Calculations on a neutral Ru antisite on the Co site (Ru_Co) in CoMo2Ru (P4/mmm) (cell size N_atoms = 32) with DFT-PBEsol yield a mean outward shift of the defect site's first shell of neighbours of 0.033 Å and a largest shift of a host atom of 0.035 Å.